3C-silicon carbide, Al-on-Si substitution next to a vacancy on the C sublattice, 3C polytype, charge 0, spin 1/2, about Cs symmetry, nucleus: Si with 3 C at 1.86 to 1.91 Å, 3.22 Å from the atom with the most spin, mean of 2 alike by PBEsol on HSE06 geometries (remark: another electronic state than HSE06's; the isotropic part lacks core polarization) => ²⁹Si Fermi contact term -11.2 MHz, anisotropic part b of the silicon-29 hyperfine interaction (where A∥ = a + 2b) -2.22 MHz
silicon, substitutional Se next to substitutional Te, charge +1, spin 1/2, about C3v symmetry, nucleus: Si with 4 Si at 2.35 to 2.36 Å, 3.68 Å from the atom with the most spin, mean of 6 alike by HSE06 (remark: probably depends on the cell's size; sensitive to the k-mesh; the isotropic part lacks core polarization) => ²⁹Si Fermi contact term -14.6 MHz, anisotropic part b of the silicon-29 hyperfine interaction (where A∥ = a + 2b) -0.66 MHz